DFT results

Pd6AsS [P21/c], (001) surface | r2SCAN (remark: on (001), with the saddle 0.02 eV below the gas) | r²SCAN barrier height E_b for dissociative chemisorption of gaseous H2: 0 eV
SrMg2N2 [P-3m1], (01-11) surface | r2SCAN (remark: on (01−11), with the saddle 0.02 eV below the gas) | r²SCAN barrier height E_b for dissociative chemisorption of gaseous H2: 0 eV
Pt12Si5P [P4/mmm], (001) facet | r2SCAN (remark: on (001), next to Pt) | r²SCAN barrier height E_b for dissociative chemisorption of gaseous H2: 0.54 eV | H2 dissociation TS energy (r2SCAN): 0.54 eV | energy of dissociatively adsorbed H2 with adjacent fragments, using the r²SCAN functional: -0.12 eV
Ni5Zn3GaAs [P4mm], (001) facet | r2SCAN (remark: on the ZnGa side of (001), next to Ga and Zn) | r²SCAN barrier height E_b for dissociative chemisorption of gaseous H2: 0.84 eV | energy of dissociatively adsorbed H2 with adjacent fragments, using the r²SCAN functional: 0.29 eV | H2 dissociation TS energy (r2SCAN): 0.84 eV
Pb6Sc7Hf8N12 [P-3m1], (0001) facet | r2SCAN (remark: on the second side of (0001), next to Pb) | r²SCAN barrier height E_b for dissociative chemisorption of gaseous H2: 2.13 eV | energy of dissociatively adsorbed H2 with adjacent fragments, using the r²SCAN functional: 1.91 eV | H2 dissociation TS energy (r2SCAN): 2.13 eV
Cr2O3 [Pbcn], (100) surface | r2SCAN (remark: on (100), next to Cr and O) | r²SCAN barrier height E_b for dissociative chemisorption of gaseous H2: 0.34 eV | E_a(H2* dissociation, r2SCAN): 0.60 eV | H2 dissociation TS energy (r2SCAN): 0.34 eV | energy of dissociatively adsorbed H2 with adjacent fragments, using the r²SCAN functional: -0.09 eV
La3MgO [Pm-3m], (100) facet | r2SCAN (remark: on the La2O side of (100), with the saddle 0.12 eV below the gas) | r²SCAN barrier height E_b for dissociative chemisorption of gaseous H2: 0 eV
Sr5CaSi2O10 [P4cc], (102) surface | r2SCAN (remark: on the first side of (102), with the saddle 0.12 eV below the gas) | r²SCAN barrier height E_b for dissociative chemisorption of gaseous H2: 0 eV
LuGe [Cmcm], (010) facet | r2SCAN (remark: on (010), next to Lu) | r²SCAN barrier height E_b for dissociative chemisorption of gaseous H2: 0.29 eV | E_a(H2* dissociation, r2SCAN): 0.49 eV | H2 dissociation TS energy (r2SCAN): 0.29 eV | energy of dissociatively adsorbed H2 with adjacent fragments, using the r²SCAN functional: -0.67 eV
rock-salt AgF [Fm-3m], (100) surface | r2SCAN (remark: on (100), next to Ag and F) | r²SCAN barrier height E_b for dissociative chemisorption of gaseous H2: 0.3 eV | E_a(H2* dissociation, r2SCAN): 0.38 eV | H2 dissociation TS energy (r2SCAN): 0.30 eV | energy of dissociatively adsorbed H2 with adjacent fragments, using the r²SCAN functional: -0.52 eV
Nd6Mg3O2N2Se6F2 [P-1], (1-22) surface | r2SCAN (remark: on (1−22), next to N and Nd) | r²SCAN barrier height E_b for dissociative chemisorption of gaseous H2: 0.24 eV | E_a(H2* dissociation, r2SCAN): 0.39 eV | H2 dissociation TS energy (r2SCAN): 0.24 eV | energy of dissociatively adsorbed H2 with adjacent fragments, using the r²SCAN functional: -0.24 eV
ZrBr2 [P-1], (100) facet | r2SCAN (remark: on (100), next to Zr) | r²SCAN barrier height E_b for dissociative chemisorption of gaseous H2: 1.44 eV | energy of dissociatively adsorbed H2 with adjacent fragments, using the r²SCAN functional: -0.13 eV
NiCuBi [Fm-3m], (111) facet | r2SCAN (remark: on the first side of (111), nearest to Ni) | r²SCAN barrier height E_b for dissociative chemisorption of gaseous H2: 0.06 eV
Rh2Pd6ZnIn7 [P4/mmm], (110) surface | r2SCAN (remark: on (110), nearest to Rh) | r²SCAN barrier height E_b for dissociative chemisorption of gaseous H2: 0.05 eV
CaLa2SnO6 [P21/c], (010) facet | r2SCAN (remark: on (010), next to Ca, La and O) | r²SCAN barrier height E_b for dissociative chemisorption of gaseous H2: 0.1 eV | E_a(H2* dissociation, r2SCAN): 0.23 eV | H2 dissociation TS energy (r2SCAN): 0.10 eV | energy of dissociatively adsorbed H2 with adjacent fragments, using the r²SCAN functional: -0.35 eV
MgZn2O3 [Cmc21], (100) facet | r2SCAN (remark: on (100), next to O and Zn) | r²SCAN barrier height E_b for dissociative chemisorption of gaseous H2: 0.23 eV | E_a(H2* dissociation, r2SCAN): 0.36 eV | H2 dissociation TS energy (r2SCAN): 0.23 eV | energy of dissociatively adsorbed H2 with adjacent fragments, using the r²SCAN functional: -0.31 eV